Computed values

With PBE, we obtain for a (001)-oriented FePdSi$_2$ surface [No. 4] (9.3 Å thin film) (remark: doubtful) a mean distance to the nearest neighbour of 2.350 Å, a distance between the film's outermost nuclei of 8.118 Å and a shortest distance between two atoms of 2.290 Å.